MoSTe (R3m) was studied in PET-OMat-S+D3(BJ) (machine-learned potential) (remark: without LO-TO splitting), where its top zone-centre optical mode equals 425 1/cm.
Within LDA, rhombohedral MgHgZn3S5 (R3m, #160) is found to have a volume of 20.4 Å3/atom.